Computed values

- BaAgGaSn2 (I4mm): PBEsol bulk modulus B 55 GPa